Calculations on TaMoN<sub>2</sub> (No. 187) with PBEsol yield a density of electronic states g(E) within roughly 0.2 eV on either side of the Fermi level of 0.445 states/eV per atom, a ⟨v<sub>F</sub>⟩ of 4.905 10⁵ m/s, a modulus of rigidity (Hill average) of 200.1 GPa, a VRH Young's modulus of 507.5 GPa, an elastic stiffness constant C<sub>11</sub> of 638.8 GPa and an elastic stiffness constant C<sub>12</sub> of 190.1 GPa.
Calculations on TaNbMn<sub>2</sub>Ni<sub>4</sub> (No. 123) (uniaxially strained by -1% along [001]) with r2SCAN yield a density of electronic states g(E) within roughly 0.2 eV on either side of the Fermi level of 0.677 states/eV per atom, a spin polarisation near the Fermi level of -52.65 %, a maximum local spin moment of 3.077 μ_B, an E(ε) − E(0) of 0.842 meV atom⁻¹ and a stress along the uniaxial loading direction (positive for tension) of -1.932 GPa.
With LDA, we obtain for Hf<sub>5</sub>Pd<sub>3</sub> (No. 123) a density of electronic states g(E) within roughly 0.2 eV on either side of the Fermi level of 0.823 states/eV per atom.
Calculations on CaPt2AlSi (P4/nmm) with HSE06 yield a density of electronic states g(E) within roughly 0.2 eV on either side of the Fermi level of 0.420 states/eV per atom.
Calculations on IrRhNiAg (No. 35) with optPBE-vdW yield a density of electronic states g(E) within roughly 0.2 eV on either side of the Fermi level of 1.489 states/eV per atom, a ⟨v<sub>F</sub>⟩ of 2.842 10⁵ m/s, a spin polarisation near the Fermi level of -11.96 % and a maximum local spin moment of 0.476 μ_B.
With rSCAN, we obtain for HfZrIr6B (F-43m) a density of electronic states g(E) within roughly 0.2 eV on either side of the Fermi level of 0.372 states/eV per atom.
With SOGGA, we obtain for Ba2IrCuIn4 (Amm2) a density of electronic states g(E) within roughly 0.2 eV on either side of the Fermi level of 0.550 states/eV per atom.
Calculations on NbV<sub>2</sub>Si (No. 40) ((100)-plane biaxial strain: +0.5%) with r2SCAN yield a density of electronic states g(E) within roughly 0.2 eV on either side of the Fermi level of 1.284 states/eV per atom, an E(ε) − E(0) of 1.190 meV atom⁻¹ and a mean in-plane stress (negative in compression) of 1.821 GPa.
Calculations on PuPt<sub>2</sub> (No. 227) with LDA (VWN) yield a density of electronic states g(E) within roughly 0.2 eV on either side of the Fermi level of 2.703 states/eV per atom, a spin polarisation near the Fermi level of 86.98 % and a maximum local spin moment of 4.878 μ_B.
Calculations on VMn<sub>2</sub>Ge (No. 123) with OFR2 yield a density of electronic states g(E) within roughly 0.2 eV on either side of the Fermi level of 0.509 states/eV per atom, a ⟨v<sub>F</sub>⟩ of 2.610 10⁵ m/s, a spin polarisation near the Fermi level of -91.93 % and a maximum local spin moment of 0.769 μ_B.
With WC, we obtain for In<sub>2</sub>AlP<sub>3</sub> (No. 12) ((001)-plane biaxial strain: +2.25%) a density of electronic states g(E) within roughly 0.2 eV on either side of the Fermi level of 0.317 states/eV per atom and a mean in-plane stress (negative in compression) of 2.419 GPa.
With LDA, we obtain for HgSnPb2Te4 (P2/m) a density of electronic states g(E) within roughly 0.2 eV on either side of the Fermi level of 0.267 states/eV per atom.